{"compound": "Ga3Al2As3Bi2", "space_group": "R3m, #160", "method": "MACE-MPA-0 (machine-learned potential)", "bulk modulus B0 [GPa]": 47}